DFT results

r2SCAN+rVV10 predicts that initially bare Au(100), after adsorbing 5.9 S per nm² (1.34 nm² cell) (remark: a rebuilt layer, which a real surface needn't reach; from a provisional projection) has a mean Au–Au back-bond ICOHP before modification (intact bonds, lifted surface Au bonded to 2 added S) of -0.84 eV and an ICOHP_avg of the unbroken back bonds to Au following modification (raised surface Au bearing 2 added S) of -0.49 eV.